Simulation summary

Compound  Symmetry  System  Theory  Remark  Result
HfZrO₄  No. 4  Rh on the Zr site, atomically ordered alloy  G0W0 from r²SCAN + r²SCAN relaxation energies  less sure for a partly filled d or f shell; the host's gap may be too narrow; not converged with the cell's size; not checked against measurements  acceptor level (0/-1) above E_v 2.09 eV; double acceptor level (-1/-2) above E_v 3.66 eV; triple acceptor level (-2/-3) above E_v 4.18 eV
HfSiO4  I41/amd  La on Hf's site next to P on Si's site, in its lowest form at each charge  DD-r²SCAN  its two charges lie on unlike sites or axes; not checked against measurements  transition level (0/-2) above E_v 6.90 eV; pressure coefficient of ε(0/-2) − E_V 22 meV/GPa; d[E_C − ε(0/-2)]/dP 3 meV/GPa
trigonal YOF  -  Pd at an interstitial site  G0W0 from r²SCAN + r²SCAN relaxation energies  a lower state may be missing; less sure for a partly filled d or f shell; an unsure finite-size correction; the host's gap may be too narrow; not converged with the cell's size; not checked against measurements  triple donor level (+3/+2) above E_v 1.69 eV
Si₂CN₄  No. 41  Hf on the C site  HSE06  spin-orbit coupling matters here, and is left out; less sure for a partly filled d or f shell; the host's gap may be too narrow  donor level (+1/0) above E_v 1.92 eV; donor level (+1/0) below E_c 3.86 eV